Formula	Case	Theory	Remark	E − E_Pca2_1 [meV per formula unit]
tetragonal (P42/nmc) Hf0.5Zr0.5O2:La,H with La at a cation-site fraction of 6.25% and H at an anion-site fraction of 3.12%	stress-free, Hf15Zr15La2O62H2 SQS supercell, one configuration	r2SCAN+rVV10	this method missed its lab check	45.8